Within DFT (r2SCAN), WZr7B16 (P6/mmm) is found to have a density of 6.85 g cm⁻³, an energy above the convex hull of competing phases of 40 meV per atom, a crystal binding energy relative to isolated atoms of 7.06 eV per atom and a density of states at the Fermi energy of 0.14 per eV per atom.
In3AsTe3 (Cm) was studied in r2SCAN+rVV10, where its density equals 5.68 g cm⁻³, its energy above the convex hull of competing phases equals 9 meV per atom and its crystal binding energy relative to isolated atoms equals 3.04 eV per atom.